Computed values

According to PBEsol, GeSi7 [Amm2, orthorhombic] (+1% uniaxial strain along [001]) (remark: without LO-TO splitting) has an ω_max(Γ) of 498 cm⁻¹.